formula; space group; system; theory; remark; result
gas-phase reaction AsH2(NiPr2) → AsH2(NHiPr) + propene; -; -; transition-state theory on ωB97M(2)//PBE0-D3(BJ); not checked against measurements; "decadic logarithm of k∞ in s⁻¹ at a temperature of 200 °C -16.6; decadic logarithm of k∞ in s⁻¹ at a temperature of 300 °C -11.3; decadic logarithm of k∞ in s⁻¹ at a temperature of 400 °C -7.6"
Os2Al3; I4/mmm; Os on Al's site paired with one Al vacancy; PBEsol + transition-state theory with r2SCAN vibrations; "the same calculation in r2SCAN missed its lab check on diffusion in compounds; its lowest form is Os vacancy plus 2 × Os on Al's site; a lower path may exist; uses lower magnetic states in which it wasn't relaxed"; log10 of the defect diffusion coefficient along the c axis in cm²/s at 300 °C -27.2
scission of OSiO* into SiO* and O* on the (011) face of PtSi terminated by Si (axes b < a < c); -; -; harmonic transition-state theory on r2SCAN+rVV10//rev-vdW-DF2; the same calculation in rev-vdW-DF2 missed its lab check on barriers; "log10 of the rate constant of the forward reaction in s⁻¹ at 200 °C -6.5; log10 of the rate constant of the forward reaction in s⁻¹ at 300 °C -3.1; log10 of the rate constant of the forward reaction in s⁻¹ at 400 °C -0.7"
GaN (P63mc) with Zn on 2.78% of the Ga sites (1.2×10²¹ cm⁻³); -; periodic array of neutral dopants, at the undoped r2SCAN lattice, no spin-orbit coupling; LAK on r2SCAN geometries; the same calculation in HSE06 missed its lab check; "Burstein–Moss shift of the undoped host at the same hole concentration in the rigid-band approximation 0.272 eV; rigid-band optical mass of the undoped host at the same hole density 1.46 mₑ; unscreened ħω_p (undoped host, rigid bands, same hole concentration) 1.07 eV"